* monoclinic HfO$_{2}$ (space group P2$_{1}$/c, monoclinic), $\mathrm{Sr_{Hf}}$-$\mathrm{C_{O}}$ pair, charge -1, spin 1/2, on the O site with 3 Hf at a mean 2.08 Å, about C1 symmetry, nucleus: C with 1 O at 1.47 Å and 2 Hf at 2.15 to 2.25 Å, part of the defect and with the most spin: r2SCAN on HSE06 geometries spin density integrated over the atom's Voronoi cell 0.713 electrons